We ran PW6B95-D3(BJ)//ωB97X-D3(BJ) on the gas-phase ligand exchange Sb(N(CH3)2)3 + SiH2Cl2 → Sb(N(CH3)2)2Cl + SiH2ClN(CH3)2 (remark: not checked against measurements) and found that its ΔH_rxn at 298 K is -64.3 kJ mol⁻¹.